At the r2SCAN on HSE06 geometries level, a nearest-neighbor Ta(Zr)–N(O) pair in m-ZrO2 (charge +1, spin 1/2, on the O site with 3 Zr at a mean 2.09 Å, about C1 symmetry, nucleus: Zr with 6 O at 2.03 to 2.26 Å and 1 N at 2.25 Å, 2.25 Å from the atom with the most spin) (remark: hardly checked against measurements for such a metal; this charge is never the stable one; the isotropic part lacks core polarization; in a test radical the isotropic part was over 25% off the all-electron value) shows an axial ⁹¹Zr hyperfine coupling b (A∥ = a + 2b) of 0.55 MHz.